DFT results

HgTe in P3221, No. 154, biaxially strained by +2% in the (0001) plane by DFT-PBEsol -> hole mass (harmonic mean over directions) 1.075 m_e, energy relative to the unstrained cell 3.212 meV/atom, mean in-plane stress, positive in tension 0.871 GPa [experiment: unstrained HgTe (F-43m): hole mass = 0.5 m_e]
SiC in P63/mmc, No. 194 by GFN1-xTB (tight binding) -> hole mass (harmonic mean over directions) 1.712 m_e [experiment: SiC (α, hexagonal, P63mc): hole mass = 1 m_e]
Cu2InScO4 in C2/m, No. 12, constrained to the Cu2InAlO4 lattice by AM05+U (remark: doubtful) -> hole mass (harmonic mean over directions) 2.586 m_e
ordered Ga0.5Al0.5Sb0.25As0.75 in Amm2, No. 38 by r2SCAN+D3(BJ) -> hole mass (harmonic mean over directions) 0.181 m_e
Cs2LiVO4 in Cmc21 by DFT-PBEsol (remark: doubtful) -> hole mass (harmonic mean over directions) 4.293 m_e
Ga3PAs2 in Cm, No. 8, uniaxially strained by -2.4% along [001] by GLLB-SC -> hole mass (harmonic mean over directions) 0.177 m_e
ordered Hf0.25Zr0.5Ti0.25O2 in I-4, No. 82, uniaxially strained by +3% along [001] by revTPSS -> hole mass (harmonic mean over directions) 1.576 m_e
Ga2AlAs3 in Cm, No. 8 by AM05 -> hole mass (harmonic mean over directions) 0.086 m_e
ordered MoS1.5Se0.5, free-standing 2D crystal by DFT-PBEsol -> hole mass (harmonic mean over directions) 0.597 m_e
rutile MnF2 in P42/mnm, No. 136 by DFT-PBE (remark: not the ground state) -> hole mass (harmonic mean over directions) 2.017 m_e, largest spin moment on one atom 4.492 μB [experiment: ordered moment = 5 μB (rutile, for Mn)]
Cd6TeS3Se2 in Cm, No. 8, biaxially strained by +0.5% in the (001) plane by DFT-r2SCAN (remark: doubtful) -> hole mass (harmonic mean over directions) 0.378 m_e
insoluble anhydrite (CaSO4), uniaxially strained by -0.8% along [100] by DFT-r2SCAN (remark: doubtful) -> hole mass (harmonic mean over directions) 3.423 m_e
Al4P2AsSb in Pmm2, at 3 GPa by DFT-PBE -> hole mass (harmonic mean over directions) 0.361 m_e
ordered GaSe0.5S0.5 in P-6m2, No. 187 by PBE+D3(BJ) -> hole mass (harmonic mean over directions) 0.283 m_e
hexagonal BN by WC (remark: doubtful) -> hole mass (harmonic mean over directions) 0.934 m_e
tetragonal perovskite BaTiO3, biaxially strained by +1.5% in the (100) plane by DFT (LDA) (remark: doubtful) -> hole mass (harmonic mean over directions) 1.129 m_e
AgBP2S6, free-standing 2D crystal, both in-plane lattice constants changed by -1.5% by DFT-PBEsol -> hole mass (harmonic mean over directions) 0.872 m_e
YScInN3 in C2/m, No. 12, at p = 16 GPa by GLLB-SC -> hole mass (harmonic mean over directions) 0.619 m_e
ordered CuIn0.25Ga0.75O2 in P-3m1, No. 164, biaxially strained by +2% in the (10-10) plane by optB88-vdW (remark: doubtful) -> hole mass (harmonic mean over directions) 2.775 m_e
ordered GeSe0.5Te0.5, free-standing 2D crystal, both in-plane lattice constants changed by +1% by DFT-r2SCAN -> hole mass (harmonic mean over directions) 0.180 m_e
cubic SrHfO3 in Pm-3m, No. 221, at p = 9 GPa by rSCAN (remark: doubtful) -> hole mass (harmonic mean over directions) 1.211 m_e
Zn3InAlO6 in R3m, -2% biaxial strain in the (0001) plane by DFT-PBEsol -> hole mass (harmonic mean over directions) 1.123 m_e, energy relative to the unstrained cell 8.398 meV/atom, mean in-plane stress, positive in tension -5.796 GPa
NaTaSO2 in P4/mmm, No. 123, +2% (110) biaxial strain, out-of-plane dimension fixed by DFT (LDA) (remark: doubtful) -> hole mass (harmonic mean over directions) 0.471 m_e
ordered Sn0.75Si0.25O2 in P2, No. 3, uniaxially strained by +3% along [100] by DFT-PBEsol (remark: doubtful) -> hole mass (harmonic mean over directions) 2.172 m_e